diamond(111), with one H on each top C atom, after replacing 18.3 H per nm² by Cl, 0.88 nm² cell
functional: HSE06//r2SCAN+rVV10
remark: a rebuilt layer, which a real surface needn't reach; r2SCAN+rVV10 missed its lab check on level shifts
VBM of the upper half of the slab vs. vacuum: -6.39 eV
local LUMO energy in the slab's upper half (vacuum level as zero): -5.05 eV

β-Si3N4(10-10) slab, initially clean, following replacement of nitrogen by bromine (1.5 N nm⁻², 3 Br for each), lateral cell area of 1.32 nm²
functional: r2SCAN+rVV10
remark: a rebuilt layer, which a real surface needn't reach
VBM of the upper half of the slab vs. vacuum: -6.14 eV
local LUMO energy in the slab's upper half (vacuum level as zero): -3.01 eV

initially bare α-Al2O3(0001), after replacing 2.9 O per nm² by S, 1.37 nm² cell
functional: HSE06//r2SCAN+rVV10
remark: a rebuilt layer, which a real surface needn't reach
VBM of the upper half of the slab vs. vacuum: -6.94 eV
local LUMO energy in the slab's upper half (vacuum level as zero): -3.10 eV

initially bare rutile GeO2(110), after replacing 1.9 O per nm² by S, lateral cell area of 1.07 nm²
functional: HSE06//r2SCAN+rVV10
remark: sensitive to the slab's thickness
VBM of the upper half of the slab vs. vacuum: -7.64 eV
local LUMO energy in the slab's upper half (vacuum level as zero): -5.57 eV

GaAs(110) + 8.9 Br/nm² (adsorbed on the bare surface), lateral cell area of 1.35 nm²
functional: r2SCAN+rVV10
remark: a rebuilt layer, which a real surface needn't reach; this method missed its lab check on level shifts
VBM of the upper half of the slab vs. vacuum: -6.42 eV
local LUMO energy in the slab's upper half (vacuum level as zero): -4.49 eV

initially bare α-MoO3(010) slab carrying 7.0 adsorbed HCl per nm², lateral cell area of 1.29 nm²
functional: HSE06//r2SCAN+rVV10
remark: a rebuilt layer, which a real surface needn't reach; the slab may be too thin
VBM of the upper half of the slab vs. vacuum: -8.74 eV
local LUMO energy in the slab's upper half (vacuum level as zero): -6.07 eV